{"formula": "tetragonal intermetallic Fe₅RhIr₂", "sg": "I4/mmm", "xc": "r2SCAN", "ε_2 at 3 eV excluding the intraband (Drude) term": 20, "ε_2 at 5 eV excluding the intraband (Drude) term": 8.1}
{"formula": "tetragonal intermetallic VMnRh₂", "sg": "P4/mmm", "xc": "r2SCAN", "cell volume per atom [Å3/atom]": 13.6}